Calculated properties

r2SCAN+D3(BJ) run on tantalum(IV) sulfide (#166), Sc incorporated on the Ta sublattice, site fraction 1/8 (remark: doubtful: it includes the strain energy of another functional's geometry) finished: substitution energy = -1.99 eV
r2SCAN+D4+SOC run on Ag2CuSbSe4 (I-42m), Li substituting for Ag, 1 in 8 (remark: doubtful: it includes the strain energy of another functional's geometry) finished: substitution energy = -1.99 eV
r2SCAN+rVV10 run on SrCaSn2O6 (Pmn21), Na substituting for Ca, 1 in 4 (remark: doubtful: it includes the strain energy of another functional's geometry) finished: substitution energy = 5.42 eV
MACE-MPA-0 (machine-learned potential) run on half-Heusler TiPtGe, vanadium incorporated on the Ti sublattice, site fraction 1/8 finished: substitution energy = 1.59 eV
HSE06 run on ordered Hf0.5Zr1.5CN (#25), Ti incorporated on the Zr sublattice (site 3 of 3), site fraction 1/12 finished: substitution energy = 0.40 eV
vdW-DF run on AgCu (#166), Ir incorporated on the Cu sublattice, site fraction 1/16 (remark: doubtful: it includes the strain energy of another functional's geometry) finished: substitution energy = 0.64 eV
HSE06 run on CaRu6P4 (#187), S incorporated on the P sublattice (9-fold site), site fraction 1/12 finished: substitution energy = 1.65 eV
PBEsol run on L12 VPt3, Re incorporated on the Pt sublattice, site fraction 1/24 finished: substitution energy = 0.35 eV